First-principles data

When a Ga atom (bonded to 4 O; 3.62 Å from the defect) at an O vacancy (charge +2; the missing O was bonded to 1 In, 1 Ga and 2 Zn; nearest metals Zn at 2.0 Å, Ga at 2.1 Å, Zn at 2.1 Å, In at 2.9 Å and Zn at 3.1 Å) in low-density amorphous InGaZnO₄ (4.75 g/cm³) is calculated with LAK on r²SCAN geometries (remark: such values missed their lab check; a learned potential made the glass), the quadrupole coupling C_Q of ⁷¹Ga is -32.0 MHz.